Computed values

- sarcopside-type Ni3(PO4)2 (P21/c): r2SCAN+U+rVV10 incompressibility 115 GPa
- Ti₆GaC₃ (titanium gallium carbide) (P2₁/m, monoclinic): r²SCAN incompressibility 154 GPa
- YAsO (P4/nmm, tetragonal): r2SCAN+rVV10 incompressibility 119 GPa
- La₁₆Ni₈O₃₃ (lanthanum nickel oxide) (I4̄, tetragonal): r²SCAN incompressibility 131 GPa
- Au-In-Bi compound Au₃InBi₂ (Cmcm, orthorhombic): r²SCAN incompressibility 82 GPa
- Mn5CuGa4 (P4/mmm): r²SCAN incompressibility 100 GPa
- Al(IO₃)₃ (P6₃, hexagonal): r²SCAN incompressibility 40 GPa
- Na₂ZnO₂ (sodium zinc oxide) (P2₁/c, monoclinic): r²SCAN incompressibility 68 GPa
- Hf₂ZnB₂ (hafnium zinc boride) (P6̄m2, hexagonal): r²SCAN incompressibility 149 GPa
- eta-Mn3N2 (I4/mmm): r²SCAN incompressibility 138 GPa
- Tl₃PaF₈ (thallium protactinium fluoride) (Pm3̄m, cubic): r²SCAN incompressibility 39 GPa
- Mg-Pd-Ag compound Mg₂PdAg (P4/mmm, tetragonal): r²SCAN incompressibility 83 GPa
- TeO3 (R-3c): r2SCAN+rVV10 incompressibility 119 GPa
- Ca₂MnTaO₆ (calcium manganese tantalum oxide) (P2₁/m, monoclinic): r²SCAN incompressibility 160 GPa
- LiV4O10 (Pmn21): r2SCAN+U incompressibility 55 GPa
- AgInTeSe (Cc, monoclinic): r2SCAN+rVV10 incompressibility 49 GPa
- Ti-V compound TiV₇ (R3̄m, rhombohedral): GGA-PBEsol incompressibility 183 GPa
- Mg11Mn2O13 (Immm): r2SCAN+U incompressibility 165 GPa
- cubic MgTi₂O₄: GGA-PBEsol incompressibility 183 GPa
- Ba₃V₂O₇ (barium vanadium oxide) (I4/mmm, tetragonal): r²SCAN incompressibility 127 GPa
- Ba₂CoSi₂O₇ (C2/c, monoclinic): r2SCAN+U incompressibility 83 GPa
- LN-type ZnSnO₃: r²SCAN incompressibility 195 GPa
- Ba₃SrMg₂Si₄O₁₄ (Cm, monoclinic): r²SCAN incompressibility 91 GPa
- LaMo₂O₆ (lanthanum molybdenum oxide) (P2₁, monoclinic): r2SCAN+U incompressibility 131 GPa